According to r²SCAN, the barium indium silicide BaInSi (Imma) has a reflection dip wavelength λ<sub>dip</sub> of 580 nm and a R<sub>min</sub> at the reflectivity dip of 39 %.
According to r²SCAN, the strontium platinum gallium antimonide Sr<sub>2</sub>Pt<sub>4</sub>Ga<sub>3</sub>Sb (P-4m2) has a real part of the dielectric function at 633 nm of -12 and a dielectric loss factor ε″ at 633 nm wavelength of 18.